Calculated properties

Q: What does DFT-PBEsol give for wurtzite AlN containing 16.7 at.% scandium relative to total cations ((0001) film at -3% biaxial strain, one quasi-random Al40Sc8N48 cell, single domain) (remark: not checked against measurements)?
A: The stiffness coefficient C11 is 366 GPa, the stiffness coefficient C12 is 173 GPa, the stiffness coefficient C13 is 130 GPa, the stiffness coefficient C33 is 346 GPa and the stiffness coefficient C44 is 82 GPa.

Task: estimate the r2SCAN+rVV10 result for a surface Ti atom (bonded to 5 N, and to O of the adsorbate; 0.1 Å below the adsorbate-free surface's top heavy atom) beside intact adsorbed acetic acid on bare TiN(100) (coverage 0.86 per nm²).
Answer: min. Ti-N bond distance 2.09 Å, max. Ti-N bond distance 2.17 Å and distance from surface Ti to the bonded O atom of the adsorbate 2.18 Å

Task: estimate the r2SCAN (VASP) result for the O interstitial at an extrinsic (111) SF in Ge (space group Fd-3m) (charge 0).
Answer: Bader partial charge of oxygen at the most energetically favourable position within or adjacent to the fault -1.2 e, closest oxygen–germanium contact at the energetically preferred site in or adjoining the fault 1.788 Å, net atomic charge of O from Bader analysis, far from the fault -1.2 e, smallest oxygen–germanium separation well away from the fault 1.789 Å and V_rel (far from the fault) 13.7 Å3

Task: estimate the r2SCAN ΔSCF on r2SCAN+rVV10 geometries result for a surface Ni atom (bonded to 5 Si, and to Cl of the adsorbate; level with the adsorbate-free surface's top heavy atom) beside reacted SnCl4 (split into Cl2Sn (on Ni and Si) and 2 × Cl (on Si)) on clean NiSi(010) (Pnma setting, b the shortest axis) (coverage 0.89 per nm²) (remark: its lab check passed, but had no case like this; the thin slab distorts; the surface is metastable, as it has a lower form; other products may be lower).
Answer: EB(Ni 2p3/2) − EB(substrate Ni 2p3/2) -1.21 eV, ΔBE_initial(Ni 2p3/2) vs. substrate peak -0.94 eV and core-hole screening contribution to the Ni 2p3/2 BE shift relative to the substrate signal -0.27 eV

Q: What does DFT-HSE06 give for monoclinic ZrO₂, space group P21/c, with Ga on 3.12% and Nb on 3.12% of cation sites (stress-free, one quasi-random Zr30GaNbO64 cell) (remark: not checked against measurements)?
A: The calculated band gap (counting any defect levels) is 4.67 eV.

Q: What does HSE06 (partly with r2SCAN force constants) + T-matrix and Boltzmann transport give for O on P's site in zinc-blende InP (space group F-43m) (charge -1, no free-carrier scattering, 1e20 defects/cm³) (remark: the same calculation in r2SCAN missed its lab check on dopants that give free carriers; the defect's scattering is probably a little low; from a small supercell, whose images affect the defect strongly)?
A: The relative reduction in κph (300 K) is 58 % and the increase in thermal resistivity at 300 K is 19 m K/kW.

Task: estimate the DFT-r2SCAN result for a Ga atom (bonded to 5 O; to 4 O without the defect; 3.33 Å from the defect) at an O vacancy holding two H (charge 0; as two H on metals; the missing O was bonded to 1 Ga and 3 Zn; nearest metals Ga at 1.8 Å, Zn at 2.0 Å, Zn at 2.2 Å, Zn at 2.2 Å and Ga at 3.0 Å) in amorphous oxide with a metal composition of In:Ga:Zn = 1:3:2 (remark: not checked against measurements; a learned potential made the glass; with the core hole its sign may differ).
Answer: initial-state gallium 1s core-electron binding energy minus its mean value in the film without defects -0.17 eV and initial-state Ga 1s core-level binding energy shift relative to the same atom in the defect-free structure -0.22 eV

Q: What does rev-vdW-DF2//r2SCAN+rVV10 give for NH₂ adsorbed on OH-terminated 4H-SiC(0001), with one OH on each top Si atom (coverage 1.02 per nm², intact) (remark: not checked against measurements; an idealized termination)?
A: The adsorption energy, negative when adsorption is favourable is -0.36 eV.

Task: estimate the ωB97X-D3(BJ) result for the reactant complex of the gas-phase ligand exchange Cu(acac)2 + SiH2Cl2 → Cu(acac)Cl + SiH2ClOC(CH3)(CHC(CH3)(O)) (doublet; acac: acetylacetonate).
Answer: relative entropy at 298 K and 1 bar (vs. separated reactants) -149.6 J/(mol K), Hirshfeld charge of the first reactant fragment 0.02 e and summed atomic spin populations Σρ_spin of the reactant 1 fragment 1.00

Task: estimate the DFT-HSE06 result for a Si dangling bond (backed by two O and one Si) near the interface of SiO2 on Si0.75Ge0.25(110) strained to Si (1.4 Å into the amorphous SiO2 from interface 1, total charge 0, reaction: Si• + H2O → Si-OH + H) (remark: one path at one site in one model; the released atom ends up bonded, not free; an end point may not be fully relaxed; the path dips below its start; not checked against measurements).
Answer: energy of the final state relative to the initial state -0.58 eV

Task: estimate the PBE0-D3(BJ)//ωB97X-D3(BJ) result for the gas-phase dissociative electron attachment e⁻ + Ph → C6H4⁻ (SMILES c1ccccc#1) + H (parent molecule: phenyl radical) (remark: not checked against measurements).
Answer: Eth (thermochemical, 0 K) 2.95 eV

Q: What does HSE06 on r2SCAN+rVV10 geometries give for a free-standing (010) film of 6 cation layers cut from monoclinic (P21/c) HfO2 (with 1 × (O replaced by 2 Cl) on each face per 26 Å² cell) (remark: not checked against measurements; the k-mesh can miss a band edge)?
A: The IP (average of both sides) is 8.93 eV, the electron affinity referenced to the mean vacuum level of the two surfaces is 3.56 eV and the calculated band gap (counting any surface states) is 5.37 eV.